DFT-LDA gives orthorhombic Hg2Cd2SeSTe2 (#25) ((001) in-plane biaxial strain of +0.5%) a computed E_g of 0.0 eV.
GGA-PBE gives trigonal LiCuAl2 (#164) (using the PdCuAl2 cell parameters) a computed E_g of 0.0 eV.
HSE06@PBE predicts that trigonal MgCdZn2O4 (#156) has a computed E_g of 1.4 eV.
PBE+D3(BJ) predicts that rhombohedral NbReS2Se2 (#160) (at 1 gigapascals) has a computed E_g of 0.0 eV.